DFT results

LaZrNbO6 (No. 163) / HSE06 hybrid DFT / computed E_g (direct): 5.471 eV / arithmetic mean of the Voigt and Reuss shear moduli: 58.60 GPa / Young's modulus (Voigt–Reuss–Hill average): 154.7 GPa / C11: 281.1 GPa / C12: 142.1 GPa / C13: 93.21 GPa